With DFT-HSE06, we obtain for Ti8NbVCo2 (I4/mmm) (+2% biaxial strain in the (001) plane) a computed band-gap energy of 0.00 eV.

With AM05+U, we obtain for Zn3Cd3Se2Te4 (P3m1) (remark: doubtful: the gap is so narrow that the bands may be crossed or inverted) a computed band-gap energy of 0.08 eV.

With HSEsol+SOC, we obtain for TaW2 (Cmcm) a computed band-gap energy of 0.00 eV.

Calculations on Al5P2AsBi2 (I-4m2) (on the lattice of Al5P2AsSb2) with DFT-HSE06 yield a computed band-gap energy of 0.88 eV.